{"compound": "bare W(110) surface", "system": "ordered monolayer of the carboxylic acid C12H22O2 (R-COOH → RCOO* + ½ H2, R = undec-10-enyl), grafting density 3.54 molecules/nm², 1 per simulation cell", "method": "r2SCAN+rVV10 on rev-vdW-DF2 geometries", "remark": "this kind of calculation missed its lab check; such changes were mostly too negative; a carboxylate has bent over, and binds through its carbon too", "change in work function on coating [eV]": -1.01}
{"compound": "bare Cu(100)", "system": "ordered monolayer of the alcohol C18H38O (R-OH → RO* + ½ H2, R = octadecyl), 3.94 molecules per nm², 1 per cell", "method": "BEEF-vdW on rev-vdW-DF2 geometries", "remark": "this kind of calculation missed its lab check; such changes were mostly too negative", "change in work function on coating [eV]": -0.51}
{"compound": "bare Pd(111)", "system": "ordered monolayer of the phosphonic acid C6H7O3P (R-PO(OH)2 → RPO3H* + ½ H2, R = phenyl), 3.81 molecules per nm², 2 per cell", "method": "rev-vdW-DF2", "remark": "this kind of calculation missed its lab check; r2SCAN+rVV10's magnetism here may be an artefact; such changes were mostly too negative", "change in work function on coating [eV]": -1.34}
{"compound": "bare Ni(111) surface", "system": "ordered monolayer of the phosphonic acid C8H19O3P (R-PO(OH)2 → RPO3H* + ½ H2, R = octyl), grafting density 4.81 molecules/nm², 1 per simulation cell", "method": "BEEF-vdW on rev-vdW-DF2 geometries", "remark": "this kind of calculation missed its lab check; such changes were mostly too negative", "change in work function on coating [eV]": -1.07}
{"compound": "uncoated θ-TaN(0001) whose outermost layer is Ta", "system": "ordered monolayer of the phosphonic acid C4H11O3P (R-PO(OH)2 → RPO3H* + ½ H2, R = butyl), grafting density 4.48 molecules/nm², 1 per simulation cell", "method": "r2SCAN+rVV10 on rev-vdW-DF2 geometries", "remark": "this kind of calculation missed its lab check; such changes were mostly too negative; its size may be too small, as electrons may leak into the layer", "change in work function on coating [eV]": -3.66}
{"compound": "bare rutile GeO2(110)", "system": "ordered monolayer of the phosphonic acid C18H39O3P (R-PO(OH)2 → RPO3H* + H*, R = octadecyl, H* on a surface anion), grafting density 2.8 molecules/nm², 1 per simulation cell", "method": "r2SCAN+rVV10 on rev-vdW-DF2 geometries", "remark": "this kind of calculation missed its lab check; sensitive to the slab's thickness; such changes were mostly too negative", "change in work function on coating (the step in the vacuum level, with no band bending) [eV]": -2.43}
{"compound": "bare Al(111) surface", "system": "ordered monolayer of the carboxylic acid C3H6O2 (R-COOH → RCOO* + ½ H2, R = ethyl), grafting density 4.84 molecules/nm², 1 per simulation cell", "method": "r2SCAN+rVV10 on rev-vdW-DF2 geometries", "remark": "this kind of calculation missed its lab check; such changes were mostly too negative; a thicker slab binds a little more weakly", "change in work function on coating [eV]": -1.90}
{"compound": "clean ZrN(100)", "system": "ordered monolayer of the thiol C8H18S (R-SH → RS* + ½ H2, R = octyl), grafting density 3.82 molecules/nm², 2 per simulation cell", "method": "BEEF-vdW on rev-vdW-DF2 geometries", "remark": "this kind of calculation missed its lab check; such changes were mostly too negative", "change in work function on coating [eV]": 1.01}